Sc on Si's site in beta-Si3N4 [P63/m] was studied in DD-RSH-CAM (remark: a lower state may be missing; the carriers may be the host's own; a charge may not be stable; a further charge may be stable; this method missed its lab check), where its highest stable charge equals 1 e and its lowest stable charge equals -3 e.
Sb on Ga's site in ZnInGaO4 [R3m] was studied in HSE06 (remark: a further charge may be stable), where its highest stable charge equals 2 e and its lowest stable charge equals 0.00 e.
Al at the Zn position in wurtzite ZnO [P6_3mc] was studied in r2SCAN with HSE06 band edges (remark: a further charge may be stable; this method missed its lab check), where its highest stable charge equals 1 e and its lowest stable charge equals 0.00 e.
Within HSE06, Cr on Zr's site in HfZrO4 [P-1] (an ordered alloy) (remark: this method missed its lab check) is found to have a highest stable charge of 2 e and a lowest stable charge of -2 e.
Interstitial Ta in h-BN [P63/mmc] was studied in r2SCAN+rVV10 with HSE06 band edges (remark: a lower state may be missing), where its highest stable charge equals 2 e and its lowest stable charge equals -1 e.
Ge on Al's site in wurtzite AlN [P63mc] was studied in DD-RSH-CAM (remark: this method missed its lab check), where its highest stable charge equals 1 e and its lowest stable charge equals -1 e.
C at the S position in zinc blende CdS was studied in HSE06 (remark: a further charge may be stable), where its highest stable charge equals 0.00 e.
Within r2SCAN+rVV10 with HSE06 band edges, Au at the Ge position in α-GeTe (remark: this method missed its lab check) is found to have a highest stable charge of 0.00 e and a lowest stable charge of -1 e.
A Mg interstitial defect in ZB InAs was studied in HSE06 (remark: a further charge may be stable; a lower state may be missing; this method missed its lab check), where its highest stable charge equals 2 e and its lowest stable charge equals 0.00 e.
Re at the Si position in 3C-SiC [F-43m] was studied in DD-RSH-CAM, where its highest stable charge equals 2 e and its lowest stable charge equals 0.00 e.
Within HSE06, Ge at the Zn position in zinc blende ZnSe (remark: a further charge may be stable) is found to have a highest stable charge of 2 e and a lowest stable charge of 0.00 e.
Co at the Ga position in 3C-GaP was studied in r2SCAN with HSE06 band edges (remark: a charge may not be stable; a further charge may be stable; this method missed its lab check), where its highest stable charge equals 2 e.
Within HSE06, Ca on Ga's site in β-Ga2O3 [C2/m] (on the 4i site with 6 O neighbours at a mean 2.00 Å) (remark: a lower state may be missing; the carriers may be the host's own; a charge may not be stable; a further charge may be stable; not checked against measurements) is found to have a highest stable charge of 1 e.
Within DD-RSH-CAM, H at the O position in alpha-Al2O3 (remark: the carriers may be the host's own; a further charge may be stable; this method missed its lab check) is found to have a highest stable charge of 1 e and a lowest stable charge of -1 e.
Within DD-RSH-CAM, substitutional La in diamond cubic Si [Fd-3m] (remark: this method missed its lab check) is found to have a highest stable charge of 1 e and a lowest stable charge of -1 e.
Within HSE06, Rh on C's site in C [Fd-3m] is found to have a highest stable charge of 1 e and a lowest stable charge of -1 e.
C at the P position in In4AsP3 [P-43m] (alloy with ordered site occupancies) was studied in r2SCAN+rVV10 with HSE06 band edges (remark: this method missed its lab check), where its highest stable charge equals 0.00 e and its lowest stable charge equals -1 e.
Within HSE06, Rh at the W position in 2H-WSe2 [P6_3/mmc] is found to have a highest stable charge of 1 e.
Within r2SCAN with HSE06 band edges, Au at the Ge position in zinc blende GeSi (remark: a further charge may be stable) is found to have a highest stable charge of 0.00 e.
Within r2SCAN+rVV10 with HSE06 band edges, a C interstitial defect in In3AlAs4 [P-43m] (alloy with ordered site occupancies) (remark: a charge may not be stable; a lower state may be missing) is found to have a highest stable charge of 2 e.
Nb at the Ge position in GeSi3 [P-4m2] (alloy with ordered site occupancies) was studied in DD-RSH-CAM (remark: this method missed its lab check), where its highest stable charge equals 1 e and its lowest stable charge equals -1 e.
Within DD-RSH-CAM, a Mg interstitial defect in ferroelectric LiNbO3 (remark: a lower state may be missing; the guest may have taken a host atom's site; a further charge may be stable; this method missed its lab check) is found to have a highest stable charge of 2 e.
A Si interstitial defect in m-ZrO2 was studied in DD-RSH-CAM (remark: a further charge may be stable; a lower state may be missing; this method missed its lab check), where its highest stable charge equals 4 e and its lowest stable charge equals 0.00 e.
A C interstitial defect in 1T-HfS2 was studied in HSE06 (remark: a lower state may be missing; a further charge may be stable; this method missed its lab check), where its highest stable charge equals 4 e and its lowest stable charge equals -2 e.